PBEsol run on SrPtZn intermetallic [No. 187] finished: lowest optical phonon at the zone centre (negative if imaginary) = 88.27 cm⁻¹, resistivity from phonons at 300 K (in the basal plane) = 9.194 μΩ cm, resistivity from phonons at 300 K (along c) = 22.56 μΩ cm, electron-phonon coupling constant λ = 0.244, electrons' mean free path at 300 K = 14.74 nm
HSE06 run on Li2AgBiBr6 [R3] finished: calculated smallest direct gap = 3.946 eV
PBEsol run on BaZnGaSn2 intermetallic [No. 119] finished: lowest optical phonon at the zone centre (negative if imaginary) = 38.80 cm⁻¹, resistivity from phonons at 300 K (in the basal plane) = 23.69 μΩ cm, resistivity from phonons at 300 K (along c) = 121.2 μΩ cm, electron-phonon coupling constant λ = 0.435, electrons' mean free path at 300 K = 8.845 nm
PET-MAD-S 1.6 (machine-learned potential) run on In5PAs2Sb2 [No. 160] (remark: without LO-TO splitting) finished: highest zone-center phonon frequency = 305 cm-1
HSE06 run on Y3PdAg2 [P-3m1] finished: volume = 23 Å³/atom
MACE-MPA-0 (machine-learned potential) run on Ir3PtSn8 intermetallic [No. 221] finished: transverse speed of sound in a polycrystal = 1.647 km/s, elastic Debye temperature = 196.5 K
PET-OMAD-S (machine-learned potential) run on Nb5Zn intermetallic [No. 65] finished: volume = 17 Å³/atom
MACE-MPA-0 (machine-learned potential) run on Tl4As3Bi [No. 215] finished: formation energy = 0.2 eV/atom
HISS run on Ga5P3Sb2 [No. 160], +1.6% [11-20] uniaxial strain, lateral dimensions fixed finished: calculated band gap = 0.7 eV
PET-OMat-S (machine-learned potential) run on NiGeN2 [P63/mmc] finished: lowest optical phonon at the zone centre (negative if imaginary) = 58.09 cm⁻¹
PBEsol run on thallium sodium silver selenide TlNaAg2Se2 [No. 164] finished: volume = 23 Å³/atom
LDA run on TaRuCo intermetallic [No. 194] finished: lowest optical phonon at the zone centre (negative if imaginary) = 93.09 cm⁻¹